Computed values

Sr₃TiMoO₇ [I4mm, #107] by DFT-PBE -> ΔH_f -2.80 eV per atom
Hg₂AsBr [P3m1, #156] by DFT-PBEsol -> ΔH_f -0.15 eV per atom
FeNiP [Pm, #6] by DFT-PBE -> ΔH_f -0.51 eV per atom
DyLaNi₂C₄ [Amm2, #38] by SevenNet-l3i5 (machine-learned potential) -> ΔH_f -0.38 eV per atom
ErCr₂Fe₁₀ [Immm, #71] by DFT-PBE -> ΔH_f -0.01 eV per atom
TiFeO₄ [C222, #21] by DFT-PBEsol -> ΔH_f -2.13 eV per atom
In3NP2 [P3m1] by PBEsol+D3(BJ) -> ΔH_f -0.01 eV per atom
ordered LaI₁.₅Br₁.₅ [P6̄, #174] by DFT-PBEsol -> ΔH_f -1.99 eV per atom
PdIrSi₂ [P2₁/m, #11] by MACE-MPA-0 (machine-learned potential) -> ΔH_f -0.65 eV per atom
MnPdNi6 [P4/mmm] by vdW-DF-C09 (remark: doubtful: it includes the strain energy of another functional's geometry) -> ΔH_f 0.01 eV per atom
ZrGe₃O₈ [Immm, #71] by SevenNet-0 (machine-learned potential) -> ΔH_f -2.00 eV per atom
TiInP₂ [P4/mmm, #123] by DFT-PBEsol -> ΔH_f -0.38 eV per atom
4H-SiC, initial space group P63mc, form 2 by DFT-r2SCAN -> ΔH_f -0.36 eV per atom [measured: formation enthalpy -66.6 kJ/mol (4H)]
InTiCN [P4/mmm] by AM05 -> ΔH_f -0.01 eV per atom
PtNiAl₃ [P3m1, #156] by SevenNet-0 (machine-learned potential) -> ΔH_f -0.81 eV per atom
CoFeB [Ima2, #46] by BLYP -> ΔH_f -0.21 eV per atom
Ge2Ti2Te5 [P-3m1] by rev-vdW-DF2 -> ΔH_f -0.35 eV per atom
rutile GeO2 [P42/mnm] by DFT-PBE (remark: doubtful: it includes the strain energy of another functional's geometry) -> ΔH_f -1.61 eV per atom [measured: formation enthalpy -580.2 kJ/mol, or -2.0045 eV/atom (crII, 298.15 K)]
AgSbTe2 [R3m] by DFT-PBE -> ΔH_f 0.00 eV per atom [measured: AgSbTe2 (Fm-3m): formation enthalpy -44.5 kJ/mol (298 K, EMF)]
Zr3TiNb2N6 [Pm] by PET-OMAD-S (machine-learned potential) -> ΔH_f -1.69 eV per atom
Pb₆SSe₂Te₃ [C2/m, #12] by LAK (remark: doubtful: it includes the strain energy of another functional's geometry) -> ΔH_f -0.57 eV per atom
BaMgSe2O7 [Ama2] by SevenNet-0+D3(BJ) (machine-learned potential) -> ΔH_f -1.66 eV per atom
NaYPb₂O₆ [P4/mmm, #123] by DFT (LDA) (remark: doubtful: it includes the strain energy of another functional's geometry) -> ΔH_f -1.68 eV per atom
ZrSiC₂ [P3m1, #156] by DFT (LDA) (remark: doubtful: it includes the strain energy of another functional's geometry) -> ΔH_f -0.01 eV per atom